First-principles data

Compound; Space group; System; Theory; Remark; E_f [eV atom⁻¹]
V5Ir; Cmmm, no. 65; -; r2SCAN meta-GGA; -; -0.4
Cs2UI5Br; I4mm, no. 107; -; HSE06 hybrid DFT; doubtful: it includes the strain energy of another functional's geometry; -1.7
Hf3TaPt4Si4; Pm, no. 6; -; HSE06 hybrid DFT; -; -1.1
Ni5Cu; P4/mmm, no. 123; -; r2SCAN meta-GGA; -; 0.0
Ni6GaAl5; Cmmm, no. 65; -; r2SCAN meta-GGA; -; -0.6
AgTeCl3F3; Fmm2; -; r2SCAN meta-GGA; -; -1.2
K2HgTe2; C2/m, no. 12; -; MACE-MPA-0+D3(BJ) (machine-learned potential); -; -0.7
Nb3SiN; Cmcm, no. 63; -; MACE-MPA-0 (machine-learned potential); -; -0.8
Pd7PtSn; Fmm2; -; optPBE-vdW; -; -0.2
In2Sb4Te9; Cm, no. 8; -; r2SCAN+D4; doubtful: it includes the strain energy of another functional's geometry; -0.2
VSn; P6/mmm, no. 191; -; r2SCAN+SOC; doubtful: it includes the strain energy of another functional's geometry; -0.1
NbMoSe2Te2; Cm, no. 8; -; rev-vdW-DF2; -; -0.5
TiCuSb; I4/mmm, no. 139; -; r2SCAN+SOC; doubtful: it includes the strain energy of another functional's geometry; -0.3
Y6Co3Pd2AuC3; C2/m, no. 12; -; r2SCAN meta-GGA; -; -0.6
PdSnSe4; C2/m; sheet, 1 layer; r2SCAN meta-GGA; doubtful: it includes the strain energy of another functional's geometry; -0.3
ScHf4N4; I4/m, no. 87; -; r2SCAN+D3(BJ)-ATM+SOC; doubtful: it includes the strain energy of another functional's geometry; -1.8
La3CuSiS7; P63, no. 173; -; r2SCAN+D3(BJ)-ATM; doubtful: it includes the strain energy of another functional's geometry; -2.0
IrCo3Te8; C2/m; -; r2SCAN meta-GGA; doubtful: it includes the strain energy of another functional's geometry; -0.2
AlP3; R-3m, no. 166; -; r2SCAN+rVV10; -; -0.3
CoGaSn; Ima2, no. 46; -; DFT-LDA; doubtful: it includes the strain energy of another functional's geometry; -0.1
Mg2Y2Ag3Au; I4mm, no. 107; -; DFT-LDA; doubtful: it includes the strain energy of another functional's geometry; -0.4
Ta3W2Al6; Cmmm; -; PET-OMAD-S (machine-learned potential); -; -0.1
Rh4As4TeSe3; R3, no. 146; -; AM05; doubtful: it includes the strain energy of another functional's geometry; -0.6
ordered Ta1.5Nb2.5Si3; Amm2, no. 38; -; r2SCAN meta-GGA; -; -0.4
PtTa2Te2Se4; C2/m, no. 12; -; optPBE-vdW; doubtful: it includes the strain energy of another functional's geometry; -0.5
NaSrBi; P-62m, no. 189; -; PBEsol+D3(BJ); doubtful: it includes the strain energy of another functional's geometry; -0.8
ordered Ti5Si0.5Ge0.5; C2/m, no. 12; -; r2SCAN meta-GGA; -; -0.3
Y5Ga3Ge; Cm; -; optB88-vdW; doubtful: it includes the strain energy of another functional's geometry; -0.7
Sn3Ge5S2Se4Te2; I4mm; -; DFT (PBEsol); -; -0.3
Sr3Zn6Al3Si2Ge; C2; -; r2SCAN meta-GGA; -; -0.4
FeCo4Al3; P4/mmm, no. 123; -; r2SCAN meta-GGA; -; -0.5
Ti4Co5Ir3; Pm, no. 6; -; DFT-LDA; doubtful: it includes the strain energy of another functional's geometry; -0.5